{"compound": "NaPdTl2F6", "space_group": "I4/mmm", "system": "Ge substituting for Tl, 1 in 6", "method": "DFT (r2SCAN)", "a [angstrom]": 6.322, "length of lattice vector c [angstrom]": 8.306, "change in average atomic volume [%]": 4.751}
{"compound": "Cu2CoRu", "space_group": "P4/mmm", "system": "Pd-for-Ru substitution, 1 in 9", "method": "hybrid DFT (HSE06)", "remark": "doubtful", "M_tot per cell [μ_B]": 30}
{"compound": "Ta5VSi2", "space_group": "P-4m2", "method": "PET-OMat-S (machine-learned potential)", "Hill shear modulus [GPa]": 78.06, "Hill-averaged Young's modulus [GPa]": 205.8, "maximum zone-centre phonon frequency ω_max of the modelled cell [cm^-1]": 285.4, "Poisson's ratio from the Hill-averaged bulk and shear moduli": 0.318, "longitudinal sound velocity vl (polycrystalline) [km s⁻¹]": 4.764, "S-wave velocity of the polycrystalline material [km s⁻¹]": 2.460}
{"compound": "Ca6AuZn5", "space_group": "C2/m", "system": "In substituting for Zn (next to 8 Ca), 1 in 15", "method": "WC", "electronic DOS in a window of about ±0.4 eV centered on the Fermi energy [states/eV per atom]": 0.633}
{"compound": "AuCu", "space_group": "R-3m", "system": "(11-20) surface, 12.7 Å film", "method": "EAM (force field)", "surface formation energy [J m-2]": 1.66}
{"compound": "ScIn6GaN8", "space_group": "Pm", "system": "neutral N vacancy (site 7 of 8), 32-atom cell, from the pure elements", "method": "MACE-MPA-0 (machine-learned potential)", "defect formation enthalpy ΔHf [eV]": 2.16}
{"compound": "AgPdZr(100) surface", "space_group": "I4mm", "system": "8.7 Å film", "method": "DFT (r2SCAN)", "electronic DOS in a window of about ±0.2 eV centered on the Fermi energy [states/eV per atom]": 0.861}
{"compound": "SnZrHf(100) surface", "space_group": "P4/nmm", "system": "8.2 Å film", "method": "DFT (PBEsol)", "electronic DOS in a window of about ±0.2 eV centered on the Fermi energy [states/eV per atom]": 1.200}
{"compound": "Ta5Mo", "space_group": "C2/m", "system": "(100) surface, 14.7 Å film", "method": "r2SCAN+SOC", "electron work function [eV]": 3.80}
{"compound": "Sc2SeS(11-20) surface", "space_group": "R3m", "system": "9.1 Å film", "method": "WC", "electron work function [eV]": 3.30}
{"compound": "FrPbCO3F", "space_group": "P-6m2", "system": "neutral Fr vacancy, 28-atom cell, from the pure elements", "method": "mBEEF", "remark": "doubtful: it includes the strain energy of another functional's geometry", "defect formation enthalpy ΔHf [eV]": 4.77}
{"compound": "Cr2ScRbO8", "space_group": "C2/m", "system": "neutral Cr self-interstitial, 36-atom cell", "method": "DFT (r2SCAN)", "remark": "doubtful", "largest on-site spin moment [μ_B]": 2.630}